## third transition state for Ga–As bond cleavage in Ga(OH)2(H2O)-AsH2 (GaAs cluster model) by H3PO4 in water, 4 further explicit waters, etchant at 1 mol/L, a path on which the metal first binds the new group; at this point: Ga-As breaks
B3LYP-D4/C-PCM results
Ga–As(leaving group) distance: 3.248 Å
magnitude of the imaginary wavenumber: 36 1/cm

## first transition state for Ga–As bond cleavage in GaCl2(H2O)-AsH2 (GaAs cluster model) by HCl in water, 3 further explicit waters, etchant at 1 mol/L, its parts already together, a path on which the metal first binds the new group; at this point: Ga-Cl forms
B3LYP-D4/C-PCM results
Ga–As(leaving group) distance: 2.438 Å
magnitude of the imaginary wavenumber: 50 1/cm
Ga-Cl distance (forming bond): 2.650 Å
angle of the bond being formed to the leaving-group bond: 90 degrees

## the intermediate in the aqueous cleavage of the Ga-As bond of GaCl2(H2O)-AsH2 (a cluster model of GaAs) by acid hydrolysis with H3O⁺, 3 further explicit waters, etchant at 1 mol/L, hydrolysis; at this point: with the bond whole and no new group other than water on the metal
B3LYP-D4/C-PCM results
Ga–As(leaving group) distance: 2.457 Å

## first transition structure for hydrolytic scission of the Ga-As bond of Ga(OH)2(H2O)-AsH2, a molecular model of GaAs, in water, 6 further explicit waters, in pure water, hydrolysis; at this point: H transfer
B3LYP-D4/C-PCM results
Ga–As(leaving group) distance: 2.445 Å
magnitude of the imaginary wavenumber: 1017 1/cm